Calculated properties

Task: estimate the r2SCAN+rVV10 shifted to the HSE06 gap result for Rb<sub>3</sub>AlSb<sub>2</sub> (space group Ibam, No. 72).
Answer: theoretical onset above band gap 0.35 eV, onset of direct absorption at 10 per μm 1.95 eV, direct absorption at 589 nm 14 per μm and efficiency of an ideal solar cell 0.5 μm thick by direct absorption 22.6 %

Task: estimate the r2SCAN+rVV10 shifted to the HSE06 gap result for NaLiPaTe3 (space group #63).
Answer: theoretical onset above band gap 0.38 eV, onset of direct absorption at 10 per μm 3.56 eV, direct absorption at 589 nm 0.00 per μm and efficiency of an ideal solar cell 0.5 μm thick by direct absorption 8.8 %

Task: estimate the r2SCAN shifted to the HSE06 gap result for Pb<sub>2</sub>VO<sub>2</sub>(SeO<sub>3</sub>)<sub>2</sub>Cl (space group P2<sub>1</sub>, No. 4).
Answer: theoretical onset above band gap 0.58 eV, onset of direct absorption at 10 per μm 3.82 eV, direct absorption at 589 nm 0.00 per μm and efficiency of an ideal solar cell 0.5 μm thick by direct absorption 5.7 %

Task: estimate the r2SCAN+rVV10 shifted to the HSE06 gap result for K7TaAs4 (space group Pmn21).
Answer: theoretical onset above band gap 0.10 eV, onset of direct absorption at 10 per μm 2.10 eV, direct absorption at 589 nm 10 per μm and efficiency of an ideal solar cell 0.5 μm thick by direct absorption 22.3 %